(110) cubic intermetallic Ti₂WAl surface (Fm-3m), 6.7 Å thick / HSE06 hybrid DFT / density of states within about 0.2 eV of the Fermi energy 0.549 states/eV per atom
LaYGa2 (P4/mmm), (110) surface, 20.5 Å film / r2SCAN+SOC / density of states within about 0.2 eV of the Fermi energy 0.523 states/eV per atom
tetragonal zirconium titanium germanide (ZrTiGe) (I4/mmm) / optB88-vdW / density of states within about 0.2 eV of the Fermi energy 0.987 states/eV per atom
Ag3CuAl3 (I4mm), (110) surface, 4.2 Å film / r2SCAN meta-GGA (remark: doubtful) / density of states within about 0.2 eV of the Fermi energy 0.299 states/eV per atom